Simulation summary

B2GP-PLYP-D3(BJ)//ωB97X-D3(BJ) predicts that the reaction CFClI₂(g) + e⁻ → CClI₂⁺(g) + F⁻(g) + e⁻ (remark: not checked against measurements) has a thermochemical threshold energy at 0 K of 8.39 eV. CCSD(T)//ωB97X-D3(BJ) predicts that the HfO(OH)⁺ + OH + 2e⁻ channel in electron ionization of gas-phase HfO(OH)₂ (remark: not checked against measurements) has a thermochemical threshold energy at 0 K of 12.41 eV. r²SCAN-D4//ωB97X-D3(BJ) predicts that the gas-phase dissociative electron attachment e⁻ + GeMe(OMe) → Ge(OMe)⁻ + CH3 (remark: not checked against measurements) has a thermochemical threshold energy at 0 K of 1.78 eV. ωB97M-V//ωB97X-D3(BJ) predicts that the gas-phase dissociative electron attachment e⁻ + AsO(OH) → AsO + OH⁻ (remark: not checked against measurements) has a thermochemical threshold energy at 0 K of 2.24 eV. ωB97M-V//ωB97X-D3(BJ) predicts that the reaction CHI(g) + e⁻ → CI⁺(g) + H⁻(g) + e⁻ (remark: not checked against measurements; a ground state's spin is unsure) has a thermochemical threshold energy at 0 K of 11.30 eV. PBE0-D3(BJ)//ωB97X-D3(BJ) gives the gas-phase ion-pair formation e⁻ + SiMeI3 → SiI3⁻ + CH3⁺ + e⁻ (remark: not checked against measurements) a thermochemical threshold energy at 0 K of 10.36 eV. r²SCAN-D4//ωB97X-D3(BJ) predicts that the gas-phase dissociative ionization e⁻ + Ru(allyl)I(CO)2 → RuI(CO)2 + allyl⁺ + 2 e⁻ (remark: not checked against measurements) has a thermochemical threshold energy at 0 K of 10.64 eV. CCSD(T)//ωB97X-D3(BJ) gives the gas-phase ion-pair formation e⁻ + GeH2Ph → GeH2⁻ + Ph⁺ + e⁻ (remark: not checked against measurements) a thermochemical threshold energy at 0 K of 9.85 eV. r²SCAN-D4//ωB97X-D3(BJ) gives the gas-phase electron-impact dissociative ionization CH₂FCH₂F + e⁻ → CH₂FCH₂⁺ (rearranged) + F + 2e⁻ (parent molecule: 1,2-difluoroethane) a thermochemical threshold energy at 0 K of 12.36 eV. ωB97M-V//ωB97X-D3(BJ) gives the gas-phase dissociative ionization e⁻ + IrCp(CO)(PMe3) → IrCp(PMe3) + CO⁺ + 2 e⁻ (remark: not checked against measurements) a thermochemical threshold energy at 0 K of 17.20 eV. ωB97M-V//ωB97X-D3(BJ) gives the gas-phase dissociative ionization e⁻ + Mo(EtCp)H2 → Mo(EtCp)H + H⁺ + 2 e⁻ (remark: not checked against measurements; a ground state's spin is unsure) a thermochemical threshold energy at 0 K of 16.30 eV. r²SCAN-D4//ωB97X-D3(BJ) gives the dissociative attachment of a free electron to PtCl(CO)₂ (gas phase, products Pt(CO)₂⁻ and Cl) (remark: not checked against measurements) a thermochemical threshold energy at 0 K of 1.12 eV. r²SCAN-D4//ωB97X-D3(BJ) predicts that the gas-phase dissociative electron attachment e⁻ + GaMe2(GeH3) → GaMe(GeH3)⁻ + CH3 (remark: not checked against measurements) has a thermochemical threshold energy at 0 K of 1.39 eV. B2GP-PLYP-D3(BJ)//ωB97X-D3(BJ) predicts that the gas-phase ion-pair formation e⁻ + RuCpEt(CO) → RuCpEt⁻ + CO⁺ + e⁻ (remark: not checked against measurements) has a thermochemical threshold energy at 0 K of 16.04 eV. ωB97M-V//ωB97X-D3(BJ) predicts that the gas-phase dissociative ionization e⁻ + ZnMePh → ZnMe + Ph⁺ + 2 e⁻ (remark: not checked against measurements) has a thermochemical threshold energy at 0 K of 11.64 eV. ωB97M-V//ωB97X-D3(BJ) gives the gas-phase dissociative electron attachment e⁻ + YCl2(OMe) → YCl(OMe) + Cl⁻ (remark: not checked against measurements) a thermochemical threshold energy at 0 K of 1.78 eV. PBE0-D3(BJ)//ωB97X-D3(BJ) gives dissociative electron ionisation of an isolated AlBr₂ molecule giving neutral AlBr, Br⁺ and 2 outgoing electrons (remark: not checked against measurements) a thermochemical threshold energy at 0 K of 14.25 eV. PBE0-D3(BJ)//ωB97X-D3(BJ) predicts that the gas-phase ion-pair formation e⁻ + TiCl2(NEt2) → TiCl(NEt2)⁺ + Cl⁻ + e⁻ (remark: not checked against measurements) has a thermochemical threshold energy at 0 K of 7.50 eV. ωB97M-V//ωB97X-D3(BJ) gives dissociative electron ionisation of an isolated SiOF(OH) molecule giving neutral SiF(OH), O⁺ and 2 outgoing electrons (remark: not checked against measurements) a thermochemical threshold energy at 0 K of 19.14 eV. CCSD(T)//ωB97X-D3(BJ) predicts that dissociative electron ionisation of an isolated HfCl₂(NH₂)₂ molecule giving neutral HfCl(NH₂)₂, Cl⁺ and 2 outgoing electrons (remark: not checked against measurements) has a thermochemical threshold energy at 0 K of 18.25 eV. B2GP-PLYP-D3(BJ)//ωB97X-D3(BJ) predicts that the gas-phase dissociative ionization e⁻ + Rh(Me-amd)(C2H4) → Rh(Me-amd) + C2H4⁺ + 2 e⁻ (Me-amd: N,N'-dimethylacetamidinato) (remark: not checked against measurements; a ground state's spin is unsure; spin-contaminated) has a thermochemical threshold energy at 0 K of 12.53 eV. PBE0-D3(BJ)//ωB97X-D3(BJ) predicts that the reaction IrOBr(g) + e⁻ → IrBr⁺(g) + O⁻(g) + e⁻ (remark: not checked against measurements) has a thermochemical threshold energy at 0 K of 12.40 eV. PBE0-D3(BJ)//ωB97X-D3(BJ) predicts that the gas-phase dissociative electron attachment e⁻ + InMe2(SiMe3) → InMe(SiMe3) + CH3⁻ (remark: not checked against measurements) has a thermochemical threshold energy at 0 K of 2.62 eV. r²SCAN-D4//ωB97X-D3(BJ) gives the gas-phase dissociative ionization e⁻ + AlMe(NMe2) → AlMe⁺ + NMe2 + 2 e⁻ (remark: not checked against measurements) a thermochemical threshold energy at 0 K of 10.05 eV.